| Formula | Space group | System | Functional | Energy relative to the unstrained structure [meV per atom] | Half-trace of the in-plane stress tensor (compression negative) [GPa] |
|---|---|---|---|---|---|
| Pb2SnSi13 | P-42m | biaxially strained by +2.4% in the (001) plane, cell otherwise fixed | DFT (PBEsol) | 13.56 | 3.786 |
| A15 PtV3 | - | biaxially strained by +2% in the (001) plane, cell otherwise fixed | PET-OMat-S (machine-learned potential) | 16.61 | 9.224 |